DFT results

crystal & space group & functional & result \\
\hline
MoCaLiF$_{6}$ & P4$_{2}$nm & r²SCAN+U shifted to the HSE06 gap & direct optical absorption onset E$_{onset}$ at 1 μm⁻¹ 7.48 eV; calculated energy difference ΔE (absorption onset minus band gap) 3.04 eV; direct optical absorption onset E$_{onset}$ at 10 μm⁻¹ 8.47 eV; direct contribution to the absorption coefficient at 589 nm 0.00 per μm; limiting efficiency of a 0.5-micrometre-thick solar cell based on the direct absorption spectrum 0.0 % \\
Mn$_{2}$SrAsN$_{2}$ & P$\bar{1}$ & r2SCAN meta-GGA & d$_{NN}$(Mn–N) 1.75 Å; d$_{NN}$(Mn–As) 2.42 Å; d$_{NN}$(Sr–N) 2.57 Å \\